Calculated properties

Crystal & Space group & System & Theory & Remark & Result \\
\hline
wurtzite aluminum nitride & - & N_{i}–Ga_{Al}, in its lowest form at each charge & r²SCAN & not checked against measurements & lowest principal value of the defect elastic dipole, q = +3, Fermi energy at the valence-band maximum (expansion positive) 12.9 eV; middle principal elastic dipole moment at charge +3, Fermi level at VBM (sign convention: positive expands the crystal) 13.7 eV; highest elastic dipole principal value for the defect with charge +3, Fermi level at the top of the valence band (expansion positive) 35.8 eV \\
HfZrO4 & Pc & N on O's site next to Sr on Hf's site, an ordered alloy, in its lowest form at each charge & r²SCAN & the supercell may bias an open shell's anisotropy; not checked against measurements & lowest principal value of the defect elastic dipole, q = +2, Fermi energy at the valence-band maximum (expansion positive) 15.5 eV; middle principal elastic dipole moment at charge +2, Fermi level at VBM (sign convention: positive expands the crystal) 22.4 eV; highest elastic dipole principal value for the defect with charge +2, Fermi level at the top of the valence band (expansion positive) 33.0 eV \\
C-type scandia & - & Mn_{i} center, in the lowest form on its migration path & HSE06 & a rival form or path lies close; the supercell may bias an open shell's anisotropy; not checked against measurements & lowest principal value of the defect elastic dipole, q = +3, Fermi energy at the valence-band maximum (expansion positive) 7.3 eV; middle principal elastic dipole moment at charge +3, Fermi level at VBM (sign convention: positive expands the crystal) 11.0 eV; highest elastic dipole principal value for the defect with charge +3, Fermi level at the top of the valence band (expansion positive) 16.0 eV \\
diamond cubic silicon & #227 & Pt_{Si}–As_{Si}, in its lowest form at each charge & HSE06 & the spin is unsure & lowest principal value of the defect elastic dipole, q = -1, Fermi energy at the valence-band maximum (expansion positive) -10.1 eV; middle principal elastic dipole moment at charge -1, Fermi level at VBM (sign convention: positive expands the crystal) 4.7 eV; highest elastic dipole principal value for the defect with charge -1, Fermi level at the top of the valence band (expansion positive) 6.0 eV \\
monoclinic HfO2 & P21/c & La on Hf's site next to interstitial H, in its lowest form at each charge & HSE06 & not checked against measurements & lowest principal value of the defect elastic dipole, q = -2, Fermi energy at the valence-band maximum (expansion positive) 15.4 eV; middle principal elastic dipole moment at charge -2, Fermi level at VBM (sign convention: positive expands the crystal) 18.1 eV; highest elastic dipole principal value for the defect with charge -2, Fermi level at the top of the valence band (expansion positive) 27.3 eV \\
corundum (aluminum oxide) & - & La_{Al}–C_{Al}, in its lowest form at each charge & r²SCAN & not checked against measurements & lowest principal value of the defect elastic dipole, q = +1, Fermi energy at the valence-band maximum (expansion positive) 25.4 eV; middle principal elastic dipole moment at charge +1, Fermi level at VBM (sign convention: positive expands the crystal) 31.3 eV; highest elastic dipole principal value for the defect with charge +1, Fermi level at the top of the valence band (expansion positive) 39.5 eV \\
hafnon (hafnium orthosilicate) & - & Y_{Hf}–P_{Si}, in its lowest form at each charge & HSE06 & the supercell may bias an open shell's anisotropy; not checked against measurements & lowest principal value of the defect elastic dipole, q = +1, Fermi energy at the valence-band maximum (expansion positive) 6.1 eV; middle principal elastic dipole moment at charge +1, Fermi level at VBM (sign convention: positive expands the crystal) 11.1 eV; highest elastic dipole principal value for the defect with charge +1, Fermi level at the top of the valence band (expansion positive) 14.9 eV \\
4H-silicon carbide & #186 & Be_{Si}–Be_{Si}, in its lowest form at each charge & HSE06 & not checked against measurements & lowest principal value of the defect elastic dipole, q = -1, Fermi energy at the valence-band maximum (expansion positive) -5.4 eV; middle principal elastic dipole moment at charge -1, Fermi level at VBM (sign convention: positive expands the crystal) -1.3 eV; highest elastic dipole principal value for the defect with charge -1, Fermi level at the top of the valence band (expansion positive) 5.6 eV \\
sinoite (disilicon dinitride oxide) & - & Sb_{i} center, in the lowest form on its migration path & DD-r2SCAN & a rival form or path lies close; not checked against measurements & lowest principal value of the defect elastic dipole, q = -1, Fermi energy at the valence-band maximum (expansion positive) 9.5 eV; middle principal elastic dipole moment at charge -1, Fermi level at VBM (sign convention: positive expands the crystal) 13.2 eV; highest elastic dipole principal value for the defect with charge -1, Fermi level at the top of the valence band (expansion positive) 38.8 eV \\
α-quartz silicon dioxide & #154 & Va_{Si}–S_{O}, in its lowest form at each charge & HSE06 & depends on the cell's size; not checked against measurements & lowest principal value of the defect elastic dipole, q = -2, Fermi energy at the valence-band maximum (expansion positive) -13.0 eV; middle principal elastic dipole moment at charge -2, Fermi level at VBM (sign convention: positive expands the crystal) 1.4 eV; highest elastic dipole principal value for the defect with charge -2, Fermi level at the top of the valence band (expansion positive) 7.0 eV \\
zinc-blende gallium(III) arsenide & - & Mg_{Ga}–As_{Ga}, in its lowest form at each charge & HSE06 & - & lowest principal value of the defect elastic dipole, q = +1, Fermi energy at the valence-band maximum (expansion positive) 4.8 eV; middle principal elastic dipole moment at charge +1, Fermi level at VBM (sign convention: positive expands the crystal) 5.2 eV; highest elastic dipole principal value for the defect with charge +1, Fermi level at the top of the valence band (expansion positive) 5.2 eV \\
zinc-blende indium(III) phosphide & #216 & N_{P}–Be_{In}, in its lowest form at each charge & DD-r2SCAN & the pair may not be bound & lowest principal value of the defect elastic dipole, q = -1, Fermi energy at the valence-band maximum (expansion positive) -24.3 eV; middle principal elastic dipole moment at charge -1, Fermi level at VBM (sign convention: positive expands the crystal) -21.0 eV; highest elastic dipole principal value for the defect with charge -1, Fermi level at the top of the valence band (expansion positive) -21.0 eV \\
hexagonal La2O3 & P-3m1 & S on O's site next to a vacancy of O, in the lowest form on its migration path & r²SCAN & not checked against measurements & lowest principal value of the defect elastic dipole, q = +2, Fermi energy at the valence-band maximum (expansion positive) 11.7 eV; middle principal elastic dipole moment at charge +2, Fermi level at VBM (sign convention: positive expands the crystal) 14.0 eV; highest elastic dipole principal value for the defect with charge +2, Fermi level at the top of the valence band (expansion positive) 18.3 eV \\
beta-silicon nitride & - & Ge_{Si}–C_{N}, in its lowest form at each charge & HSE06 & not checked against measurements & lowest principal value of the defect elastic dipole, q = +1, Fermi energy at the valence-band maximum (expansion positive) -6.6 eV; middle principal elastic dipole moment at charge +1, Fermi level at VBM (sign convention: positive expands the crystal) 13.9 eV; highest elastic dipole principal value for the defect with charge +1, Fermi level at the top of the valence band (expansion positive) 15.2 eV \\
bixbyite indium(III) oxide & - & Sn_{In}–Mg_{In}, in its lowest form at each charge & DD-r2SCAN & not checked against measurements & lowest eigenvalue of the elastic dipole tensor in charge state 0 (positive for lattice expansion) -8.7 eV; intermediate eigenvalue of the elastic dipole tensor in charge state 0 (positive for lattice expansion) -7.7 eV; maximum eigenvalue of the elastic dipole tensor P_ij for q = 0 (positive = expansive) -6.0 eV \\
rhombohedral LAO & - & P_{i} center, in the lowest form on its migration path & HSE06 & rough, as the host's stress is far from linear; depends on the cell's size; a rival form or path lies close; not checked against measurements & lowest principal value of the defect elastic dipole, q = -1, Fermi energy at the valence-band maximum (expansion positive) 27.1 eV; middle principal elastic dipole moment at charge -1, Fermi level at VBM (sign convention: positive expands the crystal) 35.0 eV; highest elastic dipole principal value for the defect with charge -1, Fermi level at the top of the valence band (expansion positive) 52.0 eV \\
wurtzite zinc(II) oxide & - & S_{O}–Cu_{Zn}, in its lowest form at each charge & HSE06 & not checked against measurements & lowest principal value of the defect elastic dipole, q = +1, Fermi energy at the valence-band maximum (expansion positive) 9.4 eV; middle principal elastic dipole moment at charge +1, Fermi level at VBM (sign convention: positive expands the crystal) 10.4 eV; highest elastic dipole principal value for the defect with charge +1, Fermi level at the top of the valence band (expansion positive) 14.1 eV \\
C-type yttria & - & Ge_{Y}–Al_{Y}, in its lowest form at each charge & r²SCAN & not checked against measurements & lowest principal value of the defect elastic dipole, q = +1, Fermi energy at the valence-band maximum (expansion positive) -28.6 eV; middle principal elastic dipole moment at charge +1, Fermi level at VBM (sign convention: positive expands the crystal) -23.5 eV; highest elastic dipole principal value for the defect with charge +1, Fermi level at the top of the valence band (expansion positive) -13.8 eV \\
C & Fd-3m & Be on C's site next to S on C's site, in its lowest form at each charge & DD-r2SCAN & - & lowest principal value of the defect elastic dipole, q = -1, Fermi energy at the valence-band maximum (expansion positive) 22.6 eV; middle principal elastic dipole moment at charge -1, Fermi level at VBM (sign convention: positive expands the crystal) 28.1 eV; highest elastic dipole principal value for the defect with charge -1, Fermi level at the top of the valence band (expansion positive) 47.5 eV \\
monoclinic zirconium dioxide & #14 & Ta_{Zr}–Si_{Zr}, in its lowest form at each charge & r²SCAN & not checked against measurements & lowest principal value of the defect elastic dipole, q = -1, Fermi energy at the valence-band maximum (expansion positive) -8.0 eV; middle principal elastic dipole moment at charge -1, Fermi level at VBM (sign convention: positive expands the crystal) 4.3 eV; highest elastic dipole principal value for the defect with charge -1, Fermi level at the top of the valence band (expansion positive) 7.9 eV \\
cubic boron nitride & - & Zn_{i} center, in the lowest form on its migration path & DD-r2SCAN & not checked against measurements & lowest eigenvalue of the elastic dipole tensor in charge state 0 (positive for lattice expansion) 38.9 eV; intermediate eigenvalue of the elastic dipole tensor in charge state 0 (positive for lattice expansion) 44.4 eV; maximum eigenvalue of the elastic dipole tensor P_ij for q = 0 (positive = expansive) 74.9 eV \\
wurtzite GaN & P63mc & F on N's site next to Ge on Ga's site, in its lowest form at each charge & DD-r2SCAN & the pair may not be bound; not checked against measurements & lowest principal value of the defect elastic dipole, q = +3, Fermi energy at the valence-band maximum (expansion positive) 4.1 eV; middle principal elastic dipole moment at charge +3, Fermi level at VBM (sign convention: positive expands the crystal) 13.7 eV; highest elastic dipole principal value for the defect with charge +3, Fermi level at the top of the valence band (expansion positive) 14.3 eV \\
germanium-I & - & C_{Ge}–Bi_{Ge}, in its lowest form at each charge & HSE06 & - & lowest eigenvalue of the elastic dipole tensor in charge state 0 (positive for lattice expansion) -6.9 eV; intermediate eigenvalue of the elastic dipole tensor in charge state 0 (positive for lattice expansion) -6.9 eV; maximum eigenvalue of the elastic dipole tensor P_ij for q = 0 (positive = expansive) 3.6 eV \\
ZrSiO4 & I41/amd & interstitial N, in the lowest form on its migration path & HSE06 & a rival form or path lies close; not checked against measurements & lowest principal value of the defect elastic dipole, q = -3, Fermi energy at the valence-band maximum (expansion positive) 5.1 eV; middle principal elastic dipole moment at charge -3, Fermi level at VBM (sign convention: positive expands the crystal) 7.5 eV; highest elastic dipole principal value for the defect with charge -3, Fermi level at the top of the valence band (expansion positive) 19.7 eV \\